Hf$_{4}$RhCu intermetallic [P4/mmm] was studied in HSE06, where its calculated band gap equals 0.0 eV.
Pt$_{2}$AgGa intermetallic [P4/mmm] was studied in r²SCAN, where its single-crystal elastic constant C13 equals 148.2 GPa, its single-crystal elastic constant C33 equals 222.5 GPa, its single-crystal elastic constant C44 equals 60.65 GPa, its Hill-averaged Poisson ratio equals 0.360, its v$_{L}$ (polycrystal) equals 4.045 km s⁻¹ and its speed of sound (shear waves, polycrystal) equals 1.893 km s⁻¹.
Within HSE06, A15 Nb$_{3}$Ir (remark: doubtful: it includes the strain energy of another functional's geometry) is found to have an E$_{f}$ of -0.6 eV atom⁻¹.
Within r²SCAN, PbCl$_{2}$F [I4/mmm] is found to have an E$_{f}$ of -1.4 eV atom⁻¹.
NaSrSeCl [R3m] was studied in WC (remark: doubtful), where its directional harmonic mean hole mass ⟨1/m$_{h}$*⟩⁻¹ equals 1.013 m_e.
Pb3ZnSe2Te2 [Amm2] was studied in LDA, where its softest optical mode frequency at q = 0 (negative if unstable) equals 28.85 cm^-1.
Within r²SCAN, BaSr$_{3}$Ge$_{2}$Se$_{8}$ [Pm] is found to have a directional harmonic mean hole mass ⟨1/m$_{h}$*⟩⁻¹ of 0.503 m_e and a Γ-point frequency of the computational cell's topmost phonon branch of 294.8 cm^-1.
K6B2As3P [P1] was studied in GGA-PBEsol, where its low-frequency dielectric constant equals 10.